Computed values

* theta-Al2O3, Sn at an interstitial site, lowest-energy state along the hop path: HSE06 (remark: a rival form or path lies close; not checked against measurements) lowest principal elastic dipole moment at charge 0 (positive sign: defect expands the lattice) 17.5 eV, intermediate principal elastic dipole component, charge 0 (sign convention: positive = expansive) 33.0 eV, largest principal value of the elastic dipole tensor in charge state 0 (positive for lattice expansion) 56.3 eV
* monoclinic HfO2, defect pair of substitutional Sr on the Hf site and substitutional Zr on the Hf site, charge -1, spin 1/2, about C1 symmetry, nucleus: Hf with 7 O at 2.02 to 2.42 Å, 2.03 Å from the atom with the most spin: PBEsol on HSE06 geometries ∫(ρ↑ − ρ↓) dV over the atom's Voronoi cell -0.011 electrons
* protonolysis reaction TaH(CH3)2Cl2(g) + H2(g) → TaH2(CH3)Cl2(g) + CH4(g): ωB97X-D3(BJ) reacting Ta-C bond length in reactant 1 2.13 Å, Mayer bond order of the first reactant's reacting tantalum–carbon bond 1.10, Hirshfeld atomic charge on tantalum in reactant 1 0.63 e, d(H–H) of the reacting bond in the second reactant 0.76 Å, H-H Mayer bond order (reacting bond, second reactant) 1.00
* amorphous In-Ga-Zn-O (In:Ga:Zn = 4:1:1), O atom (bonded to 4 In; 3.16 Å from the defect) at an O vacancy (charge +2; the missing O was bonded to 3 In; nearest metals In at 2.3 Å, In at 2.4 Å, In at 2.8 Å, In at 3.6 Å and In at 3.6 Å): HSE06 on r²SCAN geometries (remark: such values missed their lab check; a learned potential made the glass; includes a lasting rearrangement of the glass) oxygen-17 quadrupolar coupling C_Q 2.37 MHz
* NiAl in #221, randomly distributed substitutional W on Al sites, Al-site fraction 6%, overall site fraction 2.8/100: PBEsol shortest W–W distance 2.50 Å, closest W···Al contact 2.84 Å, closest W···Ni contact 2.40 Å, shortest Al–Al distance 2.80 Å, closest Al···Ni contact 2.38 Å, shortest Ni–Ni distance 2.74 Å
* non-crystalline CaMgSi2O6, reaction Mg-O + NH3 → Mg-NH2 + H-O of one molecule with one Mg-O bond, at one 1.96 Å bond picked as typical, with the attacked Mg bonded to 4 O, and the leaving O to 1 Si, 1 Mg and 1 Ca at angles of 104° and 127° to the bond, in the product: r²SCAN+rVV10 (remark: a learned potential made the glass; other bonds change too; the attacked bond doesn't fully break) net Bader charge of the magnesium atom under attack 1.69 e, Bader charge on the leaving O atom -1.52 e, partial charge (Bader) on the molecule's N -1.52 e, Bader charge of the transferred hydrogen 0.67 e
* bulk CuCl in F-43m, etch reaction CuCl(s) + HCOOH(g) → Cu(HCOO)(g) + HCl(g): rev-vdW-DF2//r²SCAN+rVV10 (remark: only r2SCAN+rVV10 has a lab check's verdict) total reaction energy per atom removed 2.91 eV
* CuAu-ordered GaAlAs2, substitutional Ni on the Ga site, ordered phase of the alloy: HSE06 (remark: this method missed its lab check on levels) 0–0 transition energy for electron capture starting from charge state 0 1.50 eV, reorganization energy for electron capture by the q = 0 defect 0.20 eV, average phonon energy ⟨ħω⟩ for electron trapping at a defect of charge 0 26 meV, S (Huang–Rhys, lower bound) for e⁻ capture at q = 0 7.7, classical barrier for nonradiative electron capture in the 0 charge state 2.16 eV, luminescence band maximum for radiative capture of an electron by the defect with charge 0 1.31 eV
* SiC in F-43m, Sc on Si's site at the Si core of the 30° Shockley partial, Burgers vector 1/6⟨112⟩, line along ⟨110⟩, glide plane (111), core structure: glide set, with its core atoms paired along the line, one defect per 12.3 Å of line: r2SCAN (remark: this method missed its lab check in Si) defect–dislocation interaction energy at E_F = E_g/2 above the VBM, attraction counted as positive, charge +1 at the core and -1 in bulk 1.54 eV, binding energy to the dislocation in charge state 0 (positive = attractive) 1.62 eV, binding energy to the dislocation in charge state -1 (positive = attractive) 1.15 eV
* hexagonal La2O3 in #164, defect pair of substitutional Y on the La site and H at an interstitial site, charge 0, spin 1/2, about Cs symmetry, nucleus: Y with 7 O at 2.24 to 2.74 Å, part of the defect, 4.8 Å from the atom with the most spin: HSE06 (remark: this charge is never the stable one; the isotropic part lacks core polarization) isotropic part of the ⁸⁹Y hyperfine tensor -3.35 MHz, A_dip(⁸⁹Y) (A∥ = A_iso + 2A_dip) -0.41 MHz
* acetic acid adsorbed on hydroxylated MgO(111), with 13.1 bridging OH per nm², coverage 1.09 per nm², intact: r²SCAN+rVV10 shortest hydrogen-to-acceptor distance, O-H···O, with the H from the adsorbate 1.37 Å, largest change in d(O–H) from the free to the adsorbed molecule 0.126 Å, largest change in d(C–O) from the free to the adsorbed molecule -0.044 Å, largest change in C-C bond length on adsorption 0.010 Å
* the gas-phase ligand exchange SnH3(CH3) + BH3 → SnH4 + BH2CH3: ωB97M-V//ωB97X-D3(BJ) (remark: not checked against measurements) enthalpy of reaction at 298 K -35.1 kJ/mol, Gibbs free energy change for the reaction at 100 °C and 1 bar -36.8 kJ/mol, Gibbs free energy change for the reaction at 200 °C and 1 bar -37.2 kJ/mol, Gibbs free energy change for the reaction at 300 °C and 1 bar -37.5 kJ/mol, Gibbs free energy change for the reaction at 400 °C and 1 bar -37.9 kJ/mol
* gaseous AuCl3, name: gold trichloride: CCSD(T)//ωB97X-D3(BJ) electron affinity E(optimized neutral) − E(optimized anion) 4.48 eV
* chlorine-terminated silicon (100) in the 2×1 reconstruction (one Cl at each end of every dimer), one impact of a neutral 25 eV Kr atom, at normal incidence onto a 0 K slab, aimed 0.1 Å from the highest Si, flight line 0.75 Å from Cl (1.9 Å above the top) and 0.10 Å from Si (at the top), depth below the top host atom, heights above it negative: r²SCAN molecular dynamics (remark: one trajectory, not a mean) projectile d_NN (t = 1.3 fs) 3.83 Å, projectile d_NN (t = 9.8 fs) 3.20 Å, projectile d_NN (t = 18.5 fs) 2.58 Å, projectile d_NN (t = 27.4 fs) 2.06 Å, projectile d_NN (t = 33.6 fs) 1.92 Å, projectile d_NN (t = 40.3 fs) 2.08 Å
* beryllium and titanium co-doped GaN, hexagonal BN-like polymorph with planarity enforced, 16.7% and 16.7% of cation sites respectively, fully relaxed, single Ga32Be8Ti8N48 SQS: PBEsol (remark: not checked against measurements) ΔE relative to wurtzite 290.3 meV per formula unit
* SiCH3 adsorbed on Al/Cu-terminated η2-CuAl(001) (axes b < c < a): RPBE//rev-vdW-DF2 (remark: the same calculation in rev-vdW-DF2 missed its lab check) formation energy taking CH4(g), SiH4(g) and H2(g) as reference states 0.10 eV
* wurtzite BeO with Mg on 16.7% of the cation sites, stress-free, one quasi-random Be40Mg8O48 cell, uniform polarization reversal through the layered hexagonal structure: HSE06 on r²SCAN+rVV10 geometries theoretical bandgap (at the transition state) 7.0 eV
* In–O bond cleavage in In(OH)F(H2O)-OIn(OH)2(H2O) (a cluster model of In2O3) by F⁻ in aqueous solution, with 3 extra explicit water molecules and 1 M etchant, route where the new group first attaches to the metal: r²SCAN-D4/SMD//B3LYP-D4 (remark: this method missed its lab check; includes the metal's uptake of water; the metal may hold too few waters; forms with a further bridge, which can be much lower, were left out) relative Gibbs energy of the pre-reactive complex (25 °C, separated reactants as zero) -65.0 kJ/mol, free energy of the product complex with respect to the isolated reactants at 25 °C -39.8 kJ/mol
* amorphous ternary oxide containing gallium and zinc in a mole ratio of 1 to 2, O atom (bonded to 4 Zn; to 1 Ga and 3 Zn without the defect; 2.36 Å from the defect) at an O vacancy with one H 3.9 Å away (charge -1; as H on metal; the missing O was bonded to 1 Ga and 3 Zn; the metals nearest to the vacant site are Zn at 1.5 Å, Zn at 1.6 Å, Zn at 1.8 Å, Zn at 2.0 Å and Zn at 3.3 Å): LAK on r²SCAN geometries (remark: such values missed their lab check; a learned potential made the glass; metals trap two of the electrons, and in HSE06 such forms are almost never as stable as charge +1) oxygen-17 quadrupolar coupling C_Q -1.57 MHz
* bare WC(0001), ending in W, ordered monolayer of the thiol C18H38S (R-SH → RS* + ½ H2, R = octadecyl), 4.55 molecules per square nanometre, with 1 in the computational cell: rev-vdW-DF2 gauche defect count of the molecular tails 0 per cell, mean molecule–substrate bond count 3 per molecule, mean S_ads–W_surf bond length 2.50 Å
* loss of one H atom from adsorbed CH3N(CH3)CH2CH2NCH2 to the surface, forming CH3N(CH3)CH2CH2NCH* and H*, on Al-terminated Ni2Al3(10-11): harmonic transition-state theory on rev-vdW-DF2 (remark: this method missed its lab check on barriers) log10(k_f/s⁻¹) at 200 °C 6.7, log10(k_f/s⁻¹) at 300 °C 7.8, log10(k_f/s⁻¹) at 400 °C 8.6, log10 of the reverse rate constant in s⁻¹ at 300 °C, per site at unit coverages 4.8, common logarithm of the reaction probability per molecule striking the surface from the gas at 300 °C 0.0
* SiO2(101) (α-cristobalite, 4.9 single silanols/nm²), band of the bend of CH bonded to two C and Ru (mixed with the C-C stretch of CH bonded to two C and Ru; the 3rd highest in wavenumber of 6 such; 2 modes per cell) at the reacting site before the step O-Ru(C5H5)(CO)2* + H2O → O-Ru(OH)(CO)2* + CpH (earlier: RuCpEt(CO)2 binds at O-H and loses Et as C2H6), supercell cross-section 1.6 nm²: PBEsol (remark: not checked against measurements) out-of-plane IR intensity per cell 2.8 km/mol
* wurtzite GaN with Ca on 18.8% of the cation sites and compensating vacancies on 6.25% of the N sites, fully relaxed, single Ga39Ca9N45 SQS: r2SCAN (remark: the same calculation in r2SCAN+rVV10 missed its lab check) ε_∞ perpendicular to c 6.04, electronic contribution-only relative permittivity ε_∞,33, 3 ∥ c 6.12
* AlN(10-10) with coadsorbed NH2 and H, one on each first-layer Al and N atom, respectively, N atom (in H7N3Ta; bonded to 3 H and Ta) of the adsorbed product of the step N-H* + N-Ta(NH2)4* → (N)2Ta(NH2)3* + NH3 (earlier: TaCl5 binds at N-H and loses Cl as HCl, then NH3 replaces the grafted group's Cl with NH2, releasing HCl (four times)), areal coverage of 1.08 per square nanometer: HSE06 ΔSCF on r²SCAN+rVV10 geometries (remark: not checked against measurements; one NH2 had gained or lost an atom beforehand, which the equation doesn't show; the product may have lower forms) N 1s core-level shift with respect to N bound to 3 H atoms in gaseous NH3 0.00 eV